Compound, System, Theory, Remark, "Intrinsic coercive field for forward switching, from the steepest slope of the energy path [MV/cm]", "E_c,int from the path's maximum slope, backward direction [MV/cm]"
"Hf0.5Zr0.5O2:Sc (Pca2₁, 6.25% cation-site substitution, 1.56% of O sites vacant for charge balance)", "(111) film at 0% biaxial strain, one quasi-random Hf15Zr15Sc2O63 cell, uniform polarization reversal with oxygen crossing the cation planes, through Pbcm", r2SCAN+rVV10, this method missed its lab check; real films switch at far lower fields, 17.3, 16.7
polar orthorhombic HfO2 doped with 6.25% Y (cation-site basis) with both compensating (1.56%) and uncompensated (1.56%) vacancies on the O sites, "stress-free, one quasi-random Hf30Y2O62 cell, uniform polarization reversal with oxygen crossing the cation planes, through Pbcm", DFT-LDA, the same calculation in r2SCAN+rVV10 missed its lab check; real films switch at far lower fields, 19.1, 17.5
polar orthorhombic ZrO2 doped with 6.25% Y (cation-site basis) with both compensating (1.56%) and uncompensated (3.12%) vacancies on the O sites, "stress-free, one quasi-random Zr30Y2O61 cell, uniform polarization reversal through the tetragonal structure", GGA-PBEsol, the same calculation in r2SCAN+rVV10 missed its lab check; real films switch at far lower fields, 9.5, 5.8
Pca21-phase ZrO2 with silicon on 6.25% of its cation sites and charge-uncompensated vacancies on 1.56% of its O sites, "stress-free, one quasi-random Zr30Si2O63 cell, uniform polarization reversal with the polar and spacer layers swapping roles", r²SCAN, the same calculation in r2SCAN+rVV10 missed its lab check; real films switch at far lower fields, 24.0, 5.4
polar orthorhombic (Pca21) ZrO2 with Gd on 12.5% of the cation sites and Ta on 12.5% of the cation sites, "stress-free, one quasi-random Zr24Gd4Ta4O64 cell, uniform polarization reversal with oxygen crossing the cation planes, through Pbcm", GGA-PBEsol, the same calculation in r2SCAN+rVV10 missed its lab check; real films switch at far lower fields, 14.1, 15.1
wurtzite GaN with La on 8.33% of the cation sites, "(0001) film at 0% biaxial strain, one quasi-random Ga44La4N48 cell, uniform polarization reversal through the layered hexagonal structure", r²SCAN, the same calculation in r2SCAN+rVV10 missed its lab check; real films switch at far lower fields, 41.5, 40.1
polar o-ZrO2 with 6.25% of the cations replaced by Ce, "stress-free, one quasi-random Zr30Ce2O64 cell, uniform polarization reversal with the polar and spacer layers swapping roles", r²SCAN, the same calculation in r2SCAN+rVV10 missed its lab check; real films switch at far lower fields, 8.7, 8.7
"HfO2:Ba (Pca2₁, 3.12% cation-site substitution, 1.56% of O sites vacant for charge balance)", "(001) film at +2% biaxial strain, one quasi-random Hf31BaO63 cell, uniform polarization reversal through the tetragonal structure", r2SCAN+rVV10, "this method missed its lab check; the tetragonal structure is no minimum here, so the path may pass by others; real films switch at far lower fields", 16.3, 22.7
"ZrO2:Y (Pca2₁, 6.25% cation-site substitution, 1.56% of O sites vacant for charge balance)", "(001) film at +1% biaxial strain, one quasi-random Zr30Y2O63 cell, uniform polarization reversal with oxygen crossing the cation planes, through Pbcm", GGA-PBEsol, the same calculation in r2SCAN+rVV10 missed its lab check; real films switch at far lower fields, 15.3, 14.7
polar o-HfO2 with 9.38% of the cations replaced by Ce, "stress-free, one quasi-random Hf29Ce3O64 cell, uniform polarization reversal with the polar and spacer layers swapping roles", r²SCAN, the same calculation in r2SCAN+rVV10 missed its lab check; another path to the same state is lower; real films switch at far lower fields, 13.7, 13.2
"AlN (wurtzite), Mg content 16.7% and V content 8.33% of cation sites", "stress-free, one quasi-random Al36Mg8V4N48 cell, uniform polarization reversal through the layered hexagonal structure", GGA-PBEsol, the same calculation in r2SCAN+rVV10 missed its lab check; real films switch at far lower fields, 19.3, 18.4
wurtzite AlN with Be on 2.08% of the cation sites and O on 2.08% of the anion sites, "stress-free, one quasi-random Al47BeN47O cell, uniform polarization reversal through the layered hexagonal structure", r2SCAN+rVV10, this method missed its lab check; real films switch at far lower fields, 31.7, 31.7
polar orthorhombic Hf0.5Zr0.5O2 (space group Pca2_1) with 6.25% of the cations replaced by La and 6.25% by Ta, "stress-free, one quasi-random Hf14Zr14La2Ta2O64 cell, uniform polarization reversal through the tetragonal structure", DFT-LDA, the same calculation in r2SCAN+rVV10 missed its lab check; real films switch at far lower fields, 10.5, 11.9
"AlN (wurtzite), Ca content 8.33% and V content 4.17% of cation sites", "stress-free, one quasi-random Al42Ca4V2N48 cell, uniform polarization reversal through the layered hexagonal structure", GGA-PBEsol, the same calculation in r2SCAN+rVV10 missed its lab check; real films switch at far lower fields, 21.7, 21.6
ferroelectric ZrO2 (space group Pca2_1) with yttrium on 12.5% of the cation sites filling contiguous a-normal cation layers in succession and compensated by vacancies on 3.12% of the oxygen sites, "stress-free, Zr28Y4O62 cell, uniform polarization reversal with oxygen crossing the cation planes, through Pbcm", r²SCAN, the same calculation in r2SCAN+rVV10 missed its lab check; the polar phase is strongly distorted; includes an atom's hop to another site; real films switch at far lower fields, 18.4, 16.3
polar orthorhombic Hf0.5Zr0.5O2 (space group Pca2_1) with 12.5% of the cations replaced by La and 12.5% by Nb, "stress-free, one quasi-random Hf12Zr12La4Nb4O64 cell, uniform polarization reversal with the polar and spacer layers swapping roles", r2SCAN+rVV10, this method missed its lab check; real films switch at far lower fields, 4.1, 7.3
polar orthorhombic (Pca21) ZrO2, "(111) film at +2% biaxial strain, uniform polarization reversal through the tetragonal structure", GGA-PBEsol, the same calculation in r2SCAN+rVV10 missed its lab check; real films switch at far lower fields, 8.2, 8.2
polar o-HfO2 with 50% of the cations replaced by Zr, "stress-free, one quasi-random Hf16Zr16O64 cell, uniform polarization reversal with the polar and spacer layers swapping roles", DFT-LDA, the same calculation in r2SCAN+rVV10 missed its lab check; another path to the same state is lower; real films switch at far lower fields, 21.9, 21.9
"Hf0.5Zr0.5O2:Gd (Pca2₁, 6.25% cation-site substitution, 1.56% of O sites vacant for charge balance)", "(111) film at +1% biaxial strain, one quasi-random Hf15Zr15Gd2O63 cell, uniform polarization reversal through the tetragonal structure", GGA-PBEsol, the same calculation in r2SCAN+rVV10 missed its lab check; the tetragonal structure is distorted; real films switch at far lower fields, 10.8, 7.8
polar orthorhombic (Pca21) ZrO2 with Ge on 6.25% of the cation sites, "(111) film at -2% biaxial strain, one quasi-random Zr30Ge2O64 cell, uniform polarization reversal with oxygen crossing the cation planes, through Pbcm", r²SCAN, the same calculation in r2SCAN+rVV10 missed its lab check; real films switch at far lower fields, 16.6, 17.6
"HfO2:Co (Pca2₁, 6.25% cation-site substitution, 3.12% of O sites vacant for charge balance)", "stress-free, one quasi-random Hf30Co2O62 cell, uniform polarization reversal with oxygen crossing the cation planes, through Pbcm", r²SCAN, the same calculation in r2SCAN+rVV10 missed its lab check; real films switch at far lower fields, 18.0, 17.9
"Hf0.5Zr0.5O2:Mn (Pca2₁, 6.25% cation-site substitution, 3.12% of O sites vacant for charge balance)", "stress-free, one quasi-random Hf15Zr15Mn2O62 cell, uniform polarization reversal with oxygen crossing the cation planes, through Pbcm", DFT-LDA, the same calculation in r2SCAN+rVV10 missed its lab check; real films switch at far lower fields, 16.7, 16.8
polar o-Hf0.5Zr0.5O2 with 6.25% of the cations replaced by Ce, "(111) film at +3% biaxial strain, one quasi-random Hf15Zr15Ce2O64 cell, uniform polarization reversal with the polar and spacer layers swapping roles", r2SCAN+rVV10, this method missed its lab check; real films switch at far lower fields, 10.8, 11.0
polar orthorhombic (Pca21) ZrO2 with Ti on 3.12% of the cation sites, "stress-free, one quasi-random Zr31TiO64 cell, uniform polarization reversal with the polar and spacer layers swapping roles", GGA-PBEsol, the same calculation in r2SCAN+rVV10 missed its lab check; another path to the same state is lower; real films switch at far lower fields, 15.1, 15.2
wurtzite-type Al0.75Sc0.25N substituted with zinc on 12.5% of the cation sites and compensating nitrogen vacancies on 4.17% of the nitrogen sites, "stress-free, one quasi-random Al30Sc12Zn6N46 cell, uniform polarization reversal through the layered hexagonal structure", GGA-PBEsol, the same calculation in r2SCAN+rVV10 missed its lab check; real films switch at far lower fields, 9.5, 9.2
polar orthorhombic (Pca21) Hf0.5Zr0.5O2 with V on 6.25% of the cation sites and N on 3.12% of the anion sites, "stress-free, one quasi-random Hf15Zr15V2O62N2 cell, uniform polarization reversal with the polar and spacer layers swapping roles", GGA-PBEsol, the same calculation in r2SCAN+rVV10 missed its lab check; another path to the same state is lower; real films switch at far lower fields, 11.8, 10.7
w-GaN:Nd with Nd at 8.33% of cation sites, "stress-free, one quasi-random Ga44Nd4N48 cell, uniform polarization reversal through the layered hexagonal structure", r²SCAN, the same calculation in r2SCAN+rVV10 missed its lab check; real films switch at far lower fields, 34.8, 34.5
wurtzite Al0.75Sc0.25N with La on 8.33% of the cation sites, "stress-free, one quasi-random Al32Sc12La4N48 cell, uniform polarization reversal through the layered hexagonal structure", r²SCAN, the same calculation in r2SCAN+rVV10 missed its lab check; real films switch at far lower fields, 23.3, 23.1
wurtzite GaN with Lu on 16.7% of the cation sites, "stress-free, one quasi-random Ga40Lu8N48 cell, uniform polarization reversal through the layered hexagonal structure", DFT-LDA, the same calculation in r2SCAN+rVV10 missed its lab check; real films switch at far lower fields, 30.5, 30.5
w-Al0.75Sc0.25N:Ga with Ga at 8.33% of cation sites, "(0001) film at -1% biaxial strain, one quasi-random Al32Sc12Ga4N48 cell, uniform polarization reversal through the layered hexagonal structure", r²SCAN, the same calculation in r2SCAN+rVV10 missed its lab check; real films switch at far lower fields, 32.1, 31.6
polar Pca2₁ phase of HfO2 with 6.25 cat.% Nb and N on 3.12% of anion sites, "stress-free, one quasi-random Hf30Nb2O62N2 cell, uniform polarization reversal with oxygen crossing the cation planes, through Pbcm", r²SCAN, the same calculation in r2SCAN+rVV10 missed its lab check; real films switch at far lower fields, 17.9, 17.8
charge-compensated W-doped polar orthorhombic Hf0.5Zr0.5O2 (Pca2_1) with W on 6.25% and vacancies on 3.12% of the cation sites, "stress-free, one quasi-random Zr15Hf14W2O64 cell, uniform polarization reversal with the polar and spacer layers swapping roles", r²SCAN, the same calculation in r2SCAN+rVV10 missed its lab check; another path to the same state is lower; real films switch at far lower fields, 12.5, 9.4